Computed values

r2SCAN+rVV10 run on HgCdTeS (I2₁2₁2₁, no. 24) finished: shear modulus = 14 GPa, Young's modulus = 39 GPa
r2SCAN+rVV10 run on Ge2WO5 (P21/c) finished: shear modulus = 13 GPa, Young's modulus = 32 GPa
r2SCAN run on ordered ZnTe₀.₁₂₅Se₀.₈₇₅ (F-43m, no. 216) finished: shear modulus = 29 GPa, Young's modulus = 76 GPa
r2SCAN run on BaY₂Te₄ (Pnma, no. 62) finished: shear modulus = 22 GPa, Young's modulus = 56 GPa
r2SCAN run on ScTiSn (P4/nmm, no. 129) finished: shear modulus = 42 GPa, Young's modulus = 108 GPa
r2SCAN+U run on Cu4MnTe4 (C2/m) finished: shear modulus = 17 GPa, Young's modulus = 45 GPa
r2SCAN run on Ti₃Cu₂O (P4₁32, no. 213) finished: shear modulus = 91 GPa, Young's modulus = 229 GPa
r2SCAN+rVV10 run on Li2MgF4 (Pbam) finished: shear modulus = 39 GPa, Young's modulus = 98 GPa
r2SCAN+rVV10 run on CsSbO3 (R-3) finished: shear modulus = 28 GPa, Young's modulus = 71 GPa
r2SCAN run on LaMg₃Ga₂ (P6/mmm, no. 191) finished: shear modulus = 30 GPa, Young's modulus = 76 GPa
r2SCAN run on K₂NdP₅O₁₅ (Cc, no. 9) finished: shear modulus = 28 GPa, Young's modulus = 71 GPa
r2SCAN run on Mg2NiNb2O8 (C2/c) finished: shear modulus = 72 GPa, Young's modulus = 188 GPa
r2SCAN run on Ti₈C₃N₄ (I4/mmm, no. 139) finished: shear modulus = 183 GPa, Young's modulus = 443 GPa
r2SCAN+rVV10 run on MgNiIn4 (P4/mmm) finished: shear modulus = 27 GPa, Young's modulus = 70 GPa
r2SCAN run on MgPtO3 (R-3) finished: shear modulus = 75 GPa, Young's modulus = 198 GPa
r2SCAN+rVV10 run on YIrGe (Pnma) finished: shear modulus = 74 GPa, Young's modulus = 191 GPa
r2SCAN run on La4Se7S (P1) finished: shear modulus = 36 GPa, Young's modulus = 92 GPa
r2SCAN run on Sr2BeSi2O7 (P-421m) finished: shear modulus = 63 GPa, Young's modulus = 160 GPa
r2SCAN+rVV10 run on MnFeGa₂ (I4/mmm, no. 139) finished: shear modulus = 58 GPa, Young's modulus = 152 GPa
r2SCAN run on CaGd₄ON₄ (I4/m, no. 87) finished: shear modulus = 104 GPa, Young's modulus = 251 GPa
r2SCAN run on Ba₃Hf₂O₇ (I4/mmm, no. 139) finished: shear modulus = 75 GPa, Young's modulus = 189 GPa
r2SCAN+rVV10 run on ordered Hg₀.₇₅Zn₀.₂₅S (P-43m, no. 215) finished: shear modulus = 17 GPa, Young's modulus = 46 GPa
r2SCAN run on Hf₄Fe₄Ge₇ (I4/mmm, no. 139) finished: shear modulus = 90 GPa, Young's modulus = 222 GPa
r2SCAN run on half-Heusler MnPtSb finished: shear modulus = 36 GPa, Young's modulus = 98 GPa